[HSE06] a Si vacancy with added 2 H near the interface of pseudomorphic Si0.5Ge0.5 on Si(001), 3.4 Å into the Si from interface 1 (remark: one site in one model; one charge is only metastable; this method missed its lab check): thermodynamic charge-state transition energy (-1/-2) from the valence band top of Si0.5Ge0.5 = 0.79 eV
[HSE06] regular Si–Si bond with 2 extra H near the interface of SiO2 on Si0.5Ge0.5(001) strained to the silicon lattice, at a depth of 1.6 Å in the Si0.5Ge0.5 from interface 1 (remark: one site in one model; one charge is only metastable; the passivant doesn't stay bonded at the defect; the defect moves or rebonds away from this site; its rebonding leaves an atom further out short of a bond; its depth differs with its charge; this method missed its lab check): thermodynamic charge-state transition energy (+2/+1) from the valence band top of Si0.5Ge0.5 = -0.45 eV